Computed values

## Mn4PbO8 [C2/m, #12]
a learned potential, harmonic, on a structure that the potential relaxed and DFT didn't results
lowest optical phonon at Γ (negative if imaginary) by a learned potential: 21 cm⁻¹
highest phonon at Γ without the LO shift by a learned potential: 615 cm⁻¹
lowest phonon among the waves that double the cell (negative if imaginary) by a learned potential: 16 cm⁻¹
most imaginary phonon (negative, or 0 if there is none) by a learned potential: 0 cm⁻¹
top of the phonon spectrum by a learned potential: 615 cm⁻¹
mean phonon frequency by a learned potential: 350 cm⁻¹

## Sc5Ge3 [P63/mcm], element: Sc
a learned potential, harmonic, on a structure that the potential relaxed and DFT didn't results
lowest optical phonon at Γ (negative if imaginary) by a learned potential: 64 cm⁻¹
highest phonon at Γ without the LO shift by a learned potential: 326 cm⁻¹
lowest phonon among the waves that double the cell (negative if imaginary) by a learned potential: 71 cm⁻¹
most imaginary phonon (negative, or 0 if there is none) by a learned potential: 0 cm⁻¹
top of the phonon spectrum by a learned potential: 326 cm⁻¹
mean phonon frequency by a learned potential: 187 cm⁻¹

## Ir2BaB2 [I4/mmm, #139]
a learned potential, harmonic, on a structure that the potential relaxed and DFT didn't results
lowest optical phonon at Γ (negative if imaginary) by a learned potential: 81 cm⁻¹
highest phonon at Γ without the LO shift by a learned potential: 586 cm⁻¹
lowest phonon among the waves that double the cell (negative if imaginary) by a learned potential: 42 cm⁻¹
most imaginary phonon (negative, or 0 if there is none) by a learned potential: 0 cm⁻¹
top of the phonon spectrum by a learned potential: 679 cm⁻¹
mean phonon frequency by a learned potential: 286 cm⁻¹

## ZrHfN [P3m1, #156]
a learned potential, harmonic, on a structure that the potential relaxed and DFT didn't results
lowest optical phonon at Γ (negative if imaginary) by a learned potential: 135 cm⁻¹
highest phonon at Γ without the LO shift by a learned potential: 512 cm⁻¹
lowest phonon among the waves that double the cell (negative if imaginary) by a learned potential: 48 cm⁻¹
most imaginary phonon (negative, or 0 if there is none) by a learned potential: 0 cm⁻¹
top of the phonon spectrum by a learned potential: 524 cm⁻¹
mean phonon frequency by a learned potential: 265 cm⁻¹

## YMg2Au3 [P-3m1]
a learned potential, harmonic, on a structure that the potential relaxed and DFT didn't results
lowest optical phonon at Γ (negative if imaginary) by a learned potential: 40 cm⁻¹
highest phonon at Γ without the LO shift by a learned potential: 278 cm⁻¹
lowest phonon among the waves that double the cell (negative if imaginary) by a learned potential: 11 cm⁻¹
most imaginary phonon (negative, or 0 if there is none) by a learned potential: -11 cm⁻¹
top of the phonon spectrum by a learned potential: 283 cm⁻¹

## Pt7Ba3B2 [R-3m, #166]
a learned potential, harmonic, on a structure that the potential relaxed and DFT didn't results
lowest optical phonon at Γ (negative if imaginary) by a learned potential: 65 cm⁻¹
highest phonon at Γ without the LO shift by a learned potential: 510 cm⁻¹
lowest phonon among the waves that double the cell (negative if imaginary) by a learned potential: 33 cm⁻¹
most imaginary phonon (negative, or 0 if there is none) by a learned potential: 0 cm⁻¹
top of the phonon spectrum by a learned potential: 510 cm⁻¹
mean phonon frequency by a learned potential: 168 cm⁻¹

## Hf2Al3 [Fdd2]
a learned potential, harmonic, on a structure that the potential relaxed and DFT didn't results
lowest optical phonon at Γ (negative if imaginary) by a learned potential: 67 cm⁻¹
highest phonon at Γ without the LO shift by a learned potential: 394 cm⁻¹
lowest phonon among the waves that double the cell (negative if imaginary) by a learned potential: 49 cm⁻¹
most imaginary phonon (negative, or 0 if there is none) by a learned potential: 0 cm⁻¹
top of the phonon spectrum by a learned potential: 394 cm⁻¹
mean phonon frequency by a learned potential: 212 cm⁻¹

## Y2CrO6 [I-42m]
a learned potential, harmonic, on a structure that the potential relaxed and DFT didn't results
lowest optical phonon at Γ (negative if imaginary) by a learned potential: 73 cm⁻¹
highest phonon at Γ without the LO shift by a learned potential: 971 cm⁻¹
lowest phonon among the waves that double the cell (negative if imaginary) by a learned potential: 17 cm⁻¹
most imaginary phonon (negative, or 0 if there is none) by a learned potential: 0 cm⁻¹
top of the phonon spectrum by a learned potential: 1039 cm⁻¹
mean phonon frequency by a learned potential: 374 cm⁻¹

## Ru3ZrB [Pm-3m, #221]
a learned potential, harmonic, on a structure that the potential relaxed and DFT didn't results
lowest optical phonon at Γ (negative if imaginary) by a learned potential: 155 cm⁻¹
highest phonon at Γ without the LO shift by a learned potential: 654 cm⁻¹
lowest phonon among the waves that double the cell (negative if imaginary) by a learned potential: 109 cm⁻¹
most imaginary phonon (negative, or 0 if there is none) by a learned potential: 0 cm⁻¹
top of the phonon spectrum by a learned potential: 740 cm⁻¹
mean phonon frequency by a learned potential: 277 cm⁻¹

## BiY3Se2 [P-3m1, #164]
a learned potential, harmonic, on a structure that the potential relaxed and DFT didn't results
lowest optical phonon at Γ (negative if imaginary) by a learned potential: 87 cm⁻¹
highest phonon at Γ without the LO shift by a learned potential: 206 cm⁻¹
lowest phonon among the waves that double the cell (negative if imaginary) by a learned potential: 45 cm⁻¹
most imaginary phonon (negative, or 0 if there is none) by a learned potential: 0 cm⁻¹
top of the phonon spectrum by a learned potential: 206 cm⁻¹
mean phonon frequency by a learned potential: 130 cm⁻¹

## La3GaO [Pm-3m]
a learned potential, harmonic, on a structure that the potential relaxed and DFT didn't results
lowest optical phonon at Γ (negative if imaginary) by a learned potential: 82 cm⁻¹
highest phonon at Γ without the LO shift by a learned potential: 389 cm⁻¹
lowest phonon among the waves that double the cell (negative if imaginary) by a learned potential: 25 cm⁻¹
most imaginary phonon (negative, or 0 if there is none) by a learned potential: 0 cm⁻¹
top of the phonon spectrum by a learned potential: 394 cm⁻¹
mean phonon frequency by a learned potential: 150 cm⁻¹

## Ni15Sb2As4 [P63cm, #185], element: Sb
a learned potential, harmonic, on a structure that the potential relaxed and DFT didn't results
lowest optical phonon at Γ (negative if imaginary) by a learned potential: 35 cm⁻¹
highest phonon at Γ without the LO shift by a learned potential: 305 cm⁻¹
lowest phonon among the waves that double the cell (negative if imaginary) by a learned potential: 26 cm⁻¹
most imaginary phonon (negative, or 0 if there is none) by a learned potential: 0 cm⁻¹
top of the phonon spectrum by a learned potential: 308 cm⁻¹
mean phonon frequency by a learned potential: 174 cm⁻¹

## ThNbC2 [R-3m]
PET-MAD, harmonic, on a structure that the potential relaxed and DFT didn't results
lowest optical phonon at Γ (negative if imaginary) by a learned potential: 103 cm⁻¹
highest phonon at Γ without the LO shift by a learned potential: 620 cm⁻¹
lowest phonon among the waves that double the cell (negative if imaginary) by a learned potential: 75 cm⁻¹
most imaginary phonon (negative, or 0 if there is none) by a learned potential: 0 cm⁻¹
top of the phonon spectrum by a learned potential: 620 cm⁻¹
mean phonon frequency by a learned potential: 300 cm⁻¹

## AlAu2Pd8 [C2/m, #12]
a learned potential, harmonic, on a structure that the potential relaxed and DFT didn't results
lowest optical phonon at Γ (negative if imaginary) by a learned potential: 79 cm⁻¹
highest phonon at Γ without the LO shift by a learned potential: 233 cm⁻¹
lowest phonon among the waves that double the cell (negative if imaginary) by a learned potential: 27 cm⁻¹
most imaginary phonon (negative, or 0 if there is none) by a learned potential: 0 cm⁻¹
top of the phonon spectrum by a learned potential: 240 cm⁻¹
mean phonon frequency by a learned potential: 147 cm⁻¹

## VAl2O5 [Cmcm, #63]
a learned potential, harmonic, on a structure that the potential relaxed and DFT didn't results
lowest optical phonon at Γ (negative if imaginary) by a learned potential: 142 cm⁻¹
highest phonon at Γ without the LO shift by a learned potential: 940 cm⁻¹
lowest phonon among the waves that double the cell (negative if imaginary) by a learned potential: 85 cm⁻¹
most imaginary phonon (negative, or 0 if there is none) by a learned potential: 0 cm⁻¹
top of the phonon spectrum by a learned potential: 948 cm⁻¹
mean phonon frequency by a learned potential: 465 cm⁻¹

## Y2Zn3 [Cmcm]
a learned potential, harmonic, on a structure that the potential relaxed and DFT didn't results
lowest optical phonon at Γ (negative if imaginary) by a learned potential: 48 cm⁻¹
highest phonon at Γ without the LO shift by a learned potential: 208 cm⁻¹
lowest phonon among the waves that double the cell (negative if imaginary) by a learned potential: -29 cm⁻¹
most imaginary phonon (negative, or 0 if there is none) by a learned potential: -29 cm⁻¹
top of the phonon spectrum by a learned potential: 214 cm⁻¹